{"compound": "zinc-blende ZnS", "space_group": "F-43m, No. 216", "system": "antisite S on the Zn sublattice (SZn), charge 0, atom: S with 3 Zn at 2.25 Å, 3.2 Å from the defect", "method": "r2SCAN ΔSCF", "remark": "such values missed their lab check, which had only other elements", "S 2p BE shift vs. pristine crystal [eV]": -0.97, "initial-state component of the sulfur 2p XPS chemical shift, referenced to the defect-free host [eV]": -1.03, "ΔEB(S 2p) due to final-state effects (vs. the pristine host) [eV]": 0.06}
{"compound": "monoclinic HfO2", "space_group": "P21/c, No. 14", "system": "W–S complex (WHf–SO), charge +2, on the O site with 3 Hf at 2.04 to 2.14 Å, atom: S with 1 W at 2.28 Å, 4 Hf at 2.43 to 3.21 Å and 7 O at 2.60 to 2.92 Å, part of the defect", "method": "r2SCAN ΔSCF", "remark": "such values missed their lab check, which had only other elements", "S 2p core-level shift with respect to S_O in the 0 charge state [eV]": 1.03, "initial-state component of the S 2p XPS chemical shift, referenced to sulfur substituting for oxygen in the 0 charge state [eV]": 1.24, "final-state relaxation contribution to the S 2p BE shift (reference: S on the O sublattice at charge 0) [eV]": -0.21}